Computed values

Within optB88-vdW//rev-vdW-DF2, the reaction Co(CH2CHCH2)(CO)3* → Co(CO)3* + CH2CHCH2* on Co/Si-terminated CoSi(100) precovered with 5.1 I per nm² (1.56 nm² cell) (remark: the same calculation in rev-vdW-DF2 missed its lab check on clean surfaces' barriers; it binds differently on the clean surface) is found to have an energy of the transition state less that on the clean surface, both relative to the gas of 1.03 eV.
Within optB88-vdW//rev-vdW-DF2, the reaction Rh(acac)(cod)* → Rh(cod)* + acac* on Rh(211) precovered with 7.9 NH per nm² (1.78 nm² cell, acac: acetylacetonate, cod: 1,5-cyclooctadiene) (remark: the same calculation in rev-vdW-DF2 missed its lab check on clean surfaces' barriers; the clean surface was searched harder than the layer; it binds differently on the clean surface) is found to have an energy of the transition state less that on the clean surface, both relative to the gas of 2.58 eV.
the reaction RuO(EtCp)* → Ru(EtCp)* + O* on Ru(10-15) precovered with 11.8 O per nm² (1.35 nm² cell) was studied in optB88-vdW//rev-vdW-DF2 (remark: the same calculation in rev-vdW-DF2 missed its lab check on clean surfaces' barriers; the layer rearranges into a higher form than its reference, and a lower one may exist; the search may have missed a lower arrangement of the layer; it binds differently on the clean surface), where its energy of the transition state less that on the clean surface, both relative to the gas equals 3.20 eV.
N2H4* → 2 NH2* on Cp-precovered Mo(321) (2.4 Cp/nm²) (1.67 nm² cell) was studied in rev-vdW-DF2 (remark: this method missed its lab check on clean surfaces' barriers; the layer has a lower arrangement that the search missed; the clean surface's cell may differ in width), where its energy of the transition state less that on the clean surface, both relative to the gas equals 0.60 eV.